Compound	Space group	Method	Average electron effective mass [m₀]
BiSbSe2Te	R3m	r²SCAN+rVV10	0.22